When TiSi₂ [Cmcm, orthorhombic] (stoichiometric compound) is calculated with r2SCAN + transition-state theory with r2SCAN vibrations (remark: this method missed its lab check on diffusion in compounds; leaves out a mechanism that could be faster; a lower path may exist), the local Arrhenius slope −k_B ∂ln D/∂(1/T) at 300 °C for net-transport, non-tracer D of Ti along c is 4.22 eV, the lg D of Ti parallel to c at 100 °C, mass-transport diffusivity rather than tracer diffusivity, D in cm² s⁻¹ is -56.3, the lg D of Ti parallel to c at 300 °C, mass-transport diffusivity rather than tracer diffusivity, D in cm² s⁻¹ is -36.4, the lg D of Ti parallel to c at 400 °C, mass-transport diffusivity rather than tracer diffusivity, D in cm² s⁻¹ is -30.9, the D_0 of Ti for net transport (not tracer), ∥ c is 6 cm²/s and the activation volume ΔV* of the net-transport diffusion coefficient of Ti along c (not the tracer coefficient) is 1.58 atomic volumes.